Calculated properties

1. Rb₂CeUN₄ (space group No. 10): r²SCAN + spin-orbit coupling VB spin splitting 0.00 meV, VB spin-splitting coefficient α 0.00 eV Å, conduction band spin-splitting energy 0.00 meV, spin-splitting strength α in the conduction band 0.00 eV Å
2. ordered Rb₀.₅Na₀.₅At (space group No. 166): r²SCAN + spin-orbit coupling VB spin splitting 0.00 meV, VB spin-splitting coefficient α 0.00 eV Å, conduction band spin-splitting energy 0.00 meV, spin-splitting strength α in the conduction band 0.00 eV Å
3. NiInPaS₃ (space group No. 63): r²SCAN + spin-orbit coupling VB spin splitting 0.00 meV, VB spin-splitting coefficient α 0.00 eV Å, conduction band spin-splitting energy 0.00 meV, spin-splitting strength α in the conduction band 0.00 eV Å
4. LiLuCl₄ (space group No. 13): r²SCAN + spin-orbit coupling VB spin splitting 0.00 meV, VB spin-splitting coefficient α 0.00 eV Å, conduction band spin-splitting energy 0.00 meV, spin-splitting strength α in the conduction band 0.00 eV Å
5. KBaScF₆ (space group No. 163): r²SCAN + spin-orbit coupling VB spin splitting 0.00 meV, VB spin-splitting coefficient α 0.00 eV Å, conduction band spin-splitting energy 0.00 meV, spin-splitting strength α in the conduction band 0.00 eV Å
6. Ca8AuSb5 (space group I-4): r²SCAN + spin-orbit coupling VB spin splitting 0.00 meV, VB spin-splitting coefficient α 0.07 eV Å, conduction band spin-splitting energy 350 meV
7. C₁₄H₁₂InN₅O₈ (space group No. 41): r²SCAN + spin-orbit coupling VB spin splitting 0.00 meV, conduction band spin-splitting energy 0.00 meV
8. KB₄O₆F (space group No. 9): r²SCAN + spin-orbit coupling VB spin splitting 2 meV, conduction band spin-splitting energy 0.00 meV
9. AsS₂ (space group No. 5): r²SCAN + spin-orbit coupling VB spin splitting 4 meV, conduction band spin-splitting energy 33 meV, spin-splitting strength α in the conduction band 0.28 eV Å
10. TlInSn₂Br₆ (space group No. 146): r²SCAN + spin-orbit coupling VB spin splitting 21 meV, VB spin-splitting coefficient α 0.15 eV Å, conduction band spin-splitting energy 110 meV
11. BiSbO3 (space group C2/c): r²SCAN + spin-orbit coupling VB spin splitting 0.00 meV, VB spin-splitting coefficient α 0.00 eV Å, conduction band spin-splitting energy 0.00 meV, spin-splitting strength α in the conduction band 0.00 eV Å
12. Ca₂BeN₂ (space group No. 139): r²SCAN + spin-orbit coupling VB spin splitting 0.00 meV, VB spin-splitting coefficient α 0.00 eV Å, conduction band spin-splitting energy 0.00 meV, spin-splitting strength α in the conduction band 0.00 eV Å
13. Cs₂TlHCl₆ (space group No. 107): r²SCAN + spin-orbit coupling VB spin splitting 25 meV, conduction band spin-splitting energy 0.00 meV
14. (NH₄)₄P₄S₈·2H₂O (space group No. 55): r²SCAN + spin-orbit coupling VB spin splitting 0.00 meV, VB spin-splitting coefficient α 0.00 eV Å, conduction band spin-splitting energy 0.00 meV, spin-splitting strength α in the conduction band 0.00 eV Å
15. Cs2AuHgCl (space group P4/nmm): r²SCAN + spin-orbit coupling VB spin splitting 0.00 meV, VB spin-splitting coefficient α 0.00 eV Å, conduction band spin-splitting energy 0.00 meV, spin-splitting strength α in the conduction band 0.00 eV Å
16. C₁₄H₁₀N₄ (space group No. 14): r²SCAN + spin-orbit coupling VB spin splitting 0.00 meV, VB spin-splitting coefficient α 0.00 eV Å, conduction band spin-splitting energy 0.00 meV, spin-splitting strength α in the conduction band 0.00 eV Å
17. CuPO₃ (space group No. 148): r²SCAN + spin-orbit coupling VB spin splitting 0.00 meV, VB spin-splitting coefficient α 0.00 eV Å, conduction band spin-splitting energy 0.00 meV, spin-splitting strength α in the conduction band 0.00 eV Å
18. C5H5Ag2Cl2NS (space group P21/c): r²SCAN + spin-orbit coupling VB spin splitting 0.00 meV, VB spin-splitting coefficient α 0.00 eV Å, conduction band spin-splitting energy 0.00 meV, spin-splitting strength α in the conduction band 0.00 eV Å
19. langbeinite-type Cs₂Ca₂Be₃F₁₂: r²SCAN + spin-orbit coupling VB spin splitting 5 meV, conduction band spin-splitting energy 0.00 meV
20. Ca3Hf3MoN8 (space group R-3m): r²SCAN + spin-orbit coupling VB spin splitting 0.00 meV, VB spin-splitting coefficient α 0.00 eV Å, conduction band spin-splitting energy 0.00 meV, spin-splitting strength α in the conduction band 0.00 eV Å
21. C13H11Cl2NO2S (space group P-1): r²SCAN + spin-orbit coupling VB spin splitting 0.00 meV, VB spin-splitting coefficient α 0.00 eV Å, conduction band spin-splitting energy 0.00 meV, spin-splitting strength α in the conduction band 0.00 eV Å
22. (NO₂)SbF₆ (space group No. 65): r²SCAN + spin-orbit coupling VB spin splitting 0.00 meV, VB spin-splitting coefficient α 0.00 eV Å, conduction band spin-splitting energy 0.00 meV, spin-splitting strength α in the conduction band 0.00 eV Å
23. KLi₂Bi (space group No. 59): r²SCAN + spin-orbit coupling VB spin splitting 0.00 meV, VB spin-splitting coefficient α 0.00 eV Å, conduction band spin-splitting energy 0.00 meV, spin-splitting strength α in the conduction band 0.00 eV Å
24. ordered BaZr₀.₂₅Ti₀.₇₅O₃ (space group No. 166): r²SCAN + spin-orbit coupling VB spin splitting 0.00 meV, VB spin-splitting coefficient α 0.00 eV Å, conduction band spin-splitting energy 0.00 meV, spin-splitting strength α in the conduction band 0.00 eV Å
25. Y₂OS₂ (space group No. 14): r²SCAN + spin-orbit coupling VB spin splitting 0.00 meV, VB spin-splitting coefficient α 0.00 eV Å, conduction band spin-splitting energy 0.00 meV, spin-splitting strength α in the conduction band 0.00 eV Å
26. C₄H₄CaO₆ (space group No. 15): r²SCAN + spin-orbit coupling VB spin splitting 0.00 meV, VB spin-splitting coefficient α 0.00 eV Å, conduction band spin-splitting energy 0.00 meV, spin-splitting strength α in the conduction band 0.00 eV Å
27. Tl₂AgTaS₄ (space group No. 14): r²SCAN + spin-orbit coupling VB spin splitting 0.00 meV, VB spin-splitting coefficient α 0.00 eV Å, conduction band spin-splitting energy 0.00 meV, spin-splitting strength α in the conduction band 0.00 eV Å
28. CsK₂BS₃ (space group No. 59): r²SCAN + spin-orbit coupling VB spin splitting 0.00 meV, VB spin-splitting coefficient α 0.00 eV Å, conduction band spin-splitting energy 0.00 meV, spin-splitting strength α in the conduction band 0.00 eV Å
29. C₉H₁₇NO₂ (space group No. 2): r²SCAN + spin-orbit coupling VB spin splitting 0.00 meV, VB spin-splitting coefficient α 0.00 eV Å, conduction band spin-splitting energy 0.00 meV, spin-splitting strength α in the conduction band 0.00 eV Å
30. Ba2P2O7 (space group Amm2): r²SCAN + spin-orbit coupling VB spin splitting 0.00 meV, conduction band spin-splitting energy 0.00 meV
31. SrCuAsSe₃ (space group No. 11): r²SCAN + spin-orbit coupling VB spin splitting 0.00 meV, VB spin-splitting coefficient α 0.00 eV Å, conduction band spin-splitting energy 0.00 meV, spin-splitting strength α in the conduction band 0.00 eV Å
32. BaY₂ZnO₅ (space group No. 62): r²SCAN + spin-orbit coupling VB spin splitting 0.00 meV, VB spin-splitting coefficient α 0.00 eV Å, conduction band spin-splitting energy 0.00 meV, spin-splitting strength α in the conduction band 0.00 eV Å